Calculated properties

transition-state theory on rev-vdW-DF2//r2SCAN+rVV10 run on bare Cu(111), reaction Cu(hfac)2 → Cu(hfac)* + hfac* (Cu(hfac)2 = bis(hexafluoroacetylacetonato)copper) at a full inhibitor layer of aniline (bound by aniline → C6H6N* + ½ H2; 5.4 per nm²), 1.48 nm² cell, gas at 10 Pa (remark: not checked against measurements; a lower path may exist; an inhibitor lifts off the surface, over an unknown barrier; crowded by its periodic images; from a constrained structure, not a true saddle; includes a rearrangement of the surface; the final products' energy is unknown; the inhibitors move aside, over an unknown barrier; with estimated vibrations) finished: log₁₀ of the net reaction rate per surface site (s⁻¹) at 150 °C, side reactions ignored = -72.0, log₁₀ of the net reaction rate per surface site (s⁻¹) at 250 °C, side reactions ignored = -58.5, log₁₀ of the net reaction rate per surface site (s⁻¹) at 350 °C, side reactions ignored = -49.2
transition-state theory on rev-vdW-DF2//r2SCAN+rVV10 run on a-HfO2 slab with 6.7 surface OH per nm², reaction O-H* + SiMe2(C2H4CF3)(NMe2) → O-SiMe2(C2H4CF3)* + HNMe2 (SiMe2(C2H4CF3)(NMe2) = (dimethylamino)dimethyl(3,3,3-trifluoropropyl)silane), 1.19 nm² supercell, gas pressure 10 Pa (remark: this method missed its lab check on sticking probabilities; a higher saddle may lie on the way; an upper limit; one patch of a glass that a learned potential made) finished: log₁₀ of the net reaction rate per surface site (s⁻¹) at 150 °C, side reactions ignored = -2.7, log₁₀ of the net reaction rate per surface site (s⁻¹) at 250 °C, side reactions ignored = -3.0, log₁₀ of the net reaction rate per surface site (s⁻¹) at 350 °C, side reactions ignored = -3.2, log₁₀ of the net reaction rate per surface site (s⁻¹) at 450 °C, side reactions ignored = -3.3
transition-state theory on optB88-vdW//r2SCAN+rVV10 run on alpha-cristobalite SiO2(101) with 4.9 surface hydroxyls per nm² present as single silanols, reaction O-H* + HfCp(NMe2)3 → O-Hf(C5H5)(NMe2)2* + HNMe2 (HfCp(NMe2)3 = (cyclopentadienyl)tris(dimethylamido)hafnium), 1.63 nm² supercell, gas pressure 10 Pa (remark: r2SCAN+rVV10 missed its lab check on sticking probabilities; a lower path may exist) finished: log₁₀ of the net reaction rate per surface site (s⁻¹) at 150 °C, side reactions ignored = 4.1, log₁₀ of the net reaction rate per surface site (s⁻¹) at 250 °C, side reactions ignored = 4.1, log₁₀ of the net reaction rate per surface site (s⁻¹) at 350 °C, side reactions ignored = 4.0, log₁₀ of the net reaction rate per surface site (s⁻¹) at 450 °C, side reactions ignored = 4.0
transition-state theory on r2SCAN+rVV10 run on clean W(110), reaction [C6H5N]H* + LaCp3 → [C6H5N]La(C5H5)2* + CpH (LaCp3 = tris(cyclopentadienyl)lanthanum) at a full inhibitor layer of aniline (bound by aniline → C6H6N* + ½ H2; 2.7 per nm²), 1.48 nm² supercell, gas pressure 10 Pa (remark: not checked against measurements; with estimated vibrations) finished: log₁₀ of the net reaction rate per surface site (s⁻¹) at 150 °C, side reactions ignored = -6.4, log₁₀ of the net reaction rate per surface site (s⁻¹) at 250 °C, side reactions ignored = -4.8, log₁₀ of the net reaction rate per surface site (s⁻¹) at 350 °C, side reactions ignored = -4.4
transition-state theory on r2SCAN+rVV10 run on clean TiSi2(001) with the C54 structure, reaction MoO2Cl2 → MoOCl2* + O* at a full inhibitor layer of ethanol (bound by EtOH → C2H5O* + H*; 5.1 per nm²), 1.57 nm² supercell, gas pressure 10 Pa (remark: not checked against measurements; from a constrained structure, not a true saddle; the inhibitors move aside, over an unknown barrier; the product can fall back, so it assumes a further step that takes 1 s; the slab has a lower form; the top may be a constrained point on the way into the layer; with estimated vibrations) finished: log₁₀ of the net reaction rate per surface site (s⁻¹) at 250 °C, side reactions ignored = 0.2, log₁₀ of the net reaction rate per surface site (s⁻¹) at 400 °C, side reactions ignored = -0.3
transition-state theory on optB88-vdW//r2SCAN+rVV10 run on clean Ru(0001), reaction [C6H17N2Si]* + Ru(acac)2(CO)2 → [C6H17N2Si]Ru(acac)2(CO)* + CO (Ru(acac)2(CO)2 = bis(acetylacetonato)dicarbonylruthenium) at a full inhibitor layer of bis(dimethylamino)dimethylsilane (bound by SiMe2(NMe2)2 → SiC6H17N2* + ½ H2; 1.9 per nm²), 1.57 nm² supercell, gas pressure 10 Pa (remark: not checked against measurements; from a constrained structure, not a true saddle; with estimated vibrations) finished: log₁₀ of the net reaction rate per surface site (s⁻¹) at 150 °C, side reactions ignored = -15.7, log₁₀ of the net reaction rate per surface site (s⁻¹) at 250 °C, side reactions ignored = -13.4, log₁₀ of the net reaction rate per surface site (s⁻¹) at 350 °C, side reactions ignored = -11.8
transition-state theory on ωB97M-V//r2SCAN+rVV10 run on Si0.5Ge0.5(100)(2×1) at 1 ML H coverage (one H on each dimer atom), reaction Si-H* + Ru(dmbd)(CO)3 → Si-Ru(CO)3(dmbd·H)* (Ru(dmbd)(CO)3 = tricarbonyl(2,3-dimethylbutadiene)ruthenium), 1.22 nm² supercell, gas pressure 10 Pa (remark: r2SCAN+rVV10 missed its lab check on sticking probabilities; one random arrangement of the alloy; the product can fall back, so it assumes a further step that takes 1 s; the saddle may be that of another motion; with estimated vibrations) finished: log₁₀ of the net reaction rate per surface site (s⁻¹) at 150 °C, side reactions ignored = -12.4, log₁₀ of the net reaction rate per surface site (s⁻¹) at 250 °C, side reactions ignored = -10.7, log₁₀ of the net reaction rate per surface site (s⁻¹) at 350 °C, side reactions ignored = -11.0, log₁₀ of the net reaction rate per surface site (s⁻¹) at 450 °C, side reactions ignored = -11.4
transition-state theory on rev-vdW-DF2//r2SCAN+rVV10 run on clean TiN (100) facet, reaction Mo(CO)6 → Mo(CO)5* + CO* at a full inhibitor layer of octylphosphonic acid (bound by OctPO3H2 → PC8H18O3* + ½ H2; 5.0 per nm²), 1.78 nm² supercell, gas pressure 10 Pa (remark: not checked against measurements; a surface atom is drawn up, over an unknown barrier; from a constrained structure, not a true saddle; its electronic state is in doubt; the final products' energy is unknown; with estimated vibrations) finished: log₁₀ of the net reaction rate per surface site (s⁻¹) at 150 °C, side reactions ignored = -71.7, log₁₀ of the net reaction rate per surface site (s⁻¹) at 250 °C, side reactions ignored = -58.4, log₁₀ of the net reaction rate per surface site (s⁻¹) at 350 °C, side reactions ignored = -49.3
transition-state theory on rev-vdW-DF2//r2SCAN+rVV10 run on bare NiAl(110), reaction MoO2Cl2 → MoO2Cl* + Cl* at a full inhibitor layer of butanethiol (bound by BuSH → C4H9S* + ½ H2; 6.5 per nm²), 0.92 nm² cell, gas at 10 Pa (remark: not checked against measurements; a product has no bond to the surface, and might desorb; an inhibitor lifts off the surface, over an unknown barrier; from a constrained structure, not a true saddle; includes a rearrangement of the surface; the inhibitors move aside, over an unknown barrier; the product can fall back, so it assumes a further step that takes 1 s; the top may be a constrained point on the way into the layer; with estimated vibrations) finished: log₁₀ of the net reaction rate per surface site (s⁻¹) at 250 °C, side reactions ignored = -8.9, log₁₀ of the net reaction rate per surface site (s⁻¹) at 400 °C, side reactions ignored = -8.7, log₁₀ of the net reaction rate per surface site (s⁻¹) at 550 °C, side reactions ignored = -9.6